magnesium zinc oxide (Mg<sub>5</sub>Zn<sub>2</sub>O<sub>7</sub>) [C2/m], (100) biaxial strain, ε = -1.5% | GGA-PBE | average volume per atom: 9.6 Å3/atom